[non-spin-polarized r2SCAN+rVV10//rev-vdW-DF2 in VASP] reaction PF* → F* + P* on CoAl(110) (remark: the same calculation in rev-vdW-DF2 missed its lab check; these minima needn't be the lowest): ETS − E_min, with min the local minimum just before the transition state = 0.331 eV, transition-state energy relative to the local minimum just after it on the reaction path = 0.774 eV
[non-spin-polarized r2SCAN+rVV10//rev-vdW-DF2 in VASP] elementary step CH3C(O)CHCCH* + * → CH3CCHCCH* + O* on Mo(321) (remark: the same calculation in rev-vdW-DF2 missed its lab check; these minima needn't be the lowest): ETS − E_min, with min the local minimum just before the transition state = 0.103 eV, transition-state energy relative to the local minimum just after it on the reaction path = 0.760 eV
[non-spin-polarized r2SCAN+rVV10//rev-vdW-DF2 in VASP] reaction CNH2* → NH2* + C* on hexagonal MoSi2(10-11) (remark: the same calculation in rev-vdW-DF2 missed its lab check; these minima needn't be the lowest): ETS − E_min, with min the local minimum just before the transition state = 1.328 eV, transition-state energy relative to the local minimum just after it on the reaction path = 1.197 eV
[non-spin-polarized r2SCAN+rVV10//rev-vdW-DF2 in VASP] reaction SiH3Cl* → SiH2Cl* + H* on tetragonal WSi2(112) (remark: the same calculation in rev-vdW-DF2 missed its lab check; these minima needn't be the lowest): ETS − E_min, with min the local minimum just before the transition state = 0.256 eV, transition-state energy relative to the local minimum just after it on the reaction path = 0.821 eV
[non-spin-polarized r2SCAN+rVV10//rev-vdW-DF2 in VASP] reaction Rh(CH3CH(CH2)CH3)Cl2* → RhCl2* + CH3CH(CH2)CH3* on RhAl(110) (remark: the same calculation in rev-vdW-DF2 missed its lab check; these minima needn't be the lowest): ETS − E_min, with min the local minimum just before the transition state = 0.800 eV, transition-state energy relative to the local minimum just after it on the reaction path = 1.040 eV
[non-spin-polarized r2SCAN+rVV10//rev-vdW-DF2] elementary step Ru(CH2C(CH)CH2)(ads) → Ru(ads) + CH2C(CH)CH2(ads) on the Ru(10-15) surface (remark: the same calculation in rev-vdW-DF2 missed its lab check; these minima needn't be the lowest): ETS − E_min, with min the local minimum just before the transition state = 0.597 eV, transition-state energy relative to the local minimum just after it on the reaction path = 0.062 eV
[non-spin-polarized r2SCAN+rVV10//rev-vdW-DF2 in VASP] CHCCHC(ads) → CCHC(ads) + CH(ads) on Ir(111) (remark: the same calculation in rev-vdW-DF2 missed its lab check; these minima needn't be the lowest): ETS − E_min, with min the local minimum just before the transition state = 0.090 eV, transition-state energy relative to the local minimum just after it on the reaction path = 1.199 eV
[non-spin-polarized r2SCAN+rVV10//rev-vdW-DF2 in VASP] reaction CH2NH* → CH2* + NH* on C49-TiSi2(021) (remark: the same calculation in rev-vdW-DF2 missed its lab check; these minima needn't be the lowest): ETS − E_min, with min the local minimum just before the transition state = 0.267 eV, transition-state energy relative to the local minimum just after it on the reaction path = 1.391 eV
[non-spin-polarized r2SCAN+rVV10//rev-vdW-DF2 in VASP] elementary step BHOC(CH3)(CHC(CH3)(O))* → BOC(CH3)(CHC(CH3)(O))* + H* over the Rh(111) slab (remark: the same calculation in rev-vdW-DF2 missed its lab check; these minima needn't be the lowest): ETS − E_min, with min the local minimum just before the transition state = 0.009 eV, transition-state energy relative to the local minimum just after it on the reaction path = 0.007 eV
[non-spin-polarized r2SCAN+rVV10//rev-vdW-DF2 in VASP] the reaction cyclo[C(CH2CH3)CH2CH2CHCH]* → EtCpH* + H* on IrAl(110), EtCpH: 1-ethylcyclopentadiene (remark: the same calculation in rev-vdW-DF2 missed its lab check; these minima needn't be the lowest): ETS − E_min, with min the local minimum just before the transition state = 0.429 eV, transition-state energy relative to the local minimum just after it on the reaction path = 0.051 eV